DFT results

| Crystal | System | Method | Remark | Result |
|---|---|---|---|---|
| α-cristobalite SiO2(101) with a single-silanol density of 4.9 nm⁻² | reaction O-H* + SiH3(NSi2H6) → O-SiH2(NSi2H6)* + H2 (first ligand exchange), 1.63 nm² cell | r2SCAN+rVV10 | - | H-H distance at the transition state (a bond that the reaction forms) 1.27 Å; TS bond length of the new Si-O bond 1.85 Å; saddle-point distance R(O···H) of the bond broken in the reaction 1.07 Å; saddle-point distance R(Si···H) of the bond broken in the reaction 1.78 Å; lower bound on the imaginary frequency of the transition state 764 cm^-1 |
| otherwise H-covered 4H-SiC(0001) | reaction SiH3* + H* → SiH2* + H2(g) (elimination from an adsorbed fragment; the group's H leaves with the other site's H, and its Si atom bonds to that site) at two neighbouring top atoms (Si-SiH3 and Si-H), 0.98 nm² cell | r2SCAN+rVV10 | - | H-H distance at the transition state (a bond that the reaction forms) 0.94 Å; Si-Si distance at the transition state (a bond that the reaction forms) 3.00 Å; Si-H distance at the transition state (a bond that the reaction breaks, shorter of two) 1.81 Å; Si-H distance at the transition state (a bond that the reaction breaks, longer of two) 2.21 Å; lower bound on the imaginary frequency of the transition state 1060 cm^-1 |
| silicon (100) surface, 2×1 dimer reconstruction, with one hydrogen atom on each dimer atom | reaction Si-H* + SiH3Cl → Si-SiH2Cl* + H2, 1.18 nm² cell | r2SCAN+rVV10 | - | H-H separation at the saddle point (bond formed in the reaction) 1.09 Å; Si-Si separation at the saddle point (bond formed in the reaction) 2.51 Å; Si-H interatomic distance at the TS geometry (shorter of two bonds broken in the reaction) 1.63 Å; silicon–hydrogen distance in the transition state for the longer of the two such bonds broken in the reaction 1.83 Å; lower bound on the imaginary frequency of the transition state 1038 cm^-1 |
| H/Si0.5Ge0.5(100)-(2×1) (two H per dimer, one on each atom) | reaction Si-H* + aniline → Si-NHPh* + H2, 1.22 nm² cell | r2SCAN+rVV10 | one random arrangement of the alloy | H-H separation at the saddle point (bond formed in the reaction) 1.12 Å; dTS(N–Si) of the bond formed in the reaction 1.90 Å; Si–H separation at the saddle point for the bond that breaks 1.87 Å; N–H separation at the saddle point for the bond that breaks 1.24 Å; lower bound on the imaginary frequency of the transition state 1425 cm^-1 |